PBEsol run on GaScCO in R3̄m, rhombohedral finished: elastic stiffness constant C13 = 100.1 GPa, elastic stiffness constant C33 = 293.4 GPa, elastic stiffness constant C44 = 87.87 GPa, polycrystalline Poisson's ratio ν (Hill average) = 0.243, polycrystalline longitudinal sound velocity = 8.007 km s⁻¹, shear sound speed (polycrystalline) = 4.664 km s⁻¹
PBEsol run on ZrAl2Mn3 in P4/mmm (remark: doubtful: it relaxed to a cell whose proportions differ from the given one's by over 8%) finished: elastic stiffness constant C13 = 102.2 GPa, elastic stiffness constant C33 = 265.9 GPa, elastic stiffness constant C44 = 71.33 GPa, highest spin moment of any atom = 1.949 μB, polycrystalline Poisson's ratio ν (Hill average) = 0.326
HSE06 run on CdInIr₂ in P4/mmm, tetragonal finished: elastic stiffness constant C13 = 156.4 GPa, elastic stiffness constant C33 = 243.2 GPa, elastic stiffness constant C44 = 112.5 GPa, polycrystalline Poisson's ratio ν (Hill average) = 0.317, polycrystalline longitudinal sound velocity = 4.368 km s⁻¹, shear sound speed (polycrystalline) = 2.259 km s⁻¹
PBEsol run on LaGe₂TaO₈ in I4̄, tetragonal finished: elastic stiffness constant C13 = 135.4 GPa, elastic stiffness constant C33 = 247.2 GPa, elastic stiffness constant C44 = 43.69 GPa, polycrystalline Poisson's ratio ν (Hill average) = 0.351, polycrystalline longitudinal sound velocity = 6.189 km s⁻¹, shear sound speed (polycrystalline) = 2.962 km s⁻¹